Computed values

compound	symmetry	case	functional	volume per atom [A^3/atom]
W2N3	P63/mmc	pressure: 6 GPa	HSE06+D3(BJ)	10.3